Computed values

double perovskite Ca3TeO6, (111)-oriented surface by r2SCAN+rVV10 -> surface energy 1.59 J/m²
monoclinic Ba2PbO3 (P2_1/c), (001)-oriented surface by DFT (r2SCAN) -> surface energy 0.41 J/m²